vacuum-separated Hf0.5Zr0.5O2 (011) slab containing 8 cation planes and constructed from the non-centrosymmetric orthorhombic structure (space group Pca2_1), c as the polar axis, Hf layers alternating with Zr layers, 37 Å² surface cell with 2 H2O added to each side and 1 H⁺ removed from the positive side and placed on the negative side by r2SCAN+rVV10 (remark: the same calculation in HSE06 missed its lab check; sensitive to the arrangement of H; the k-mesh can miss a band edge) → ionisation energy (from the bulk band edge, polarization's positive face) 7.46 eV, ionisation energy (from the bulk band edge, polarization's negative face) 6.10 eV
wurtzite ZnO (P63mc), Au on Zn's site, charge +2, spin 1/2, about Cs symmetry, nucleus: O with 1 Au at 2.02 Å and 3 Zn at 2.02 to 2.05 Å, 2.79 Å from the atom with the most spin by r2SCAN on HSE06 geometries (remark: in a test radical the isotropic part was over 25% off the all-electron value) → isotropic ¹⁷O hyperfine coupling a -1.72 MHz, axial ¹⁷O hyperfine coupling b (A∥ = a + 2b) -3.53 MHz